Crystal  Space group  Functional  Result
Zr3Ni2Cu4  P-62m  r2SCAN meta-GGA  elastic constant (C11) 214 GPa; elastic constant (C12) 112 GPa; elastic constant (C13) 128 GPa; elastic constant (C33) 183 GPa; elastic constant (C44) 60.0 GPa
lutetium scandate  P6_3/mmc  HSE06 hybrid DFT  calculated band gap 4.8 eV
La3Rh2Pt7  R-3m  r2SCAN meta-GGA  shear modulus 55.3 GPa; Young's modulus 150 GPa; Poisson ratio 0.35; density 14.4 g/cm³; hydrostatic bulk modulus 169 GPa; universal anisotropy index 0.66
MgTi8S16  P-3m1  r2SCAN+rVV10  resistivity times mean free path along worst axis 321 ×10⁻¹⁶ Ω m²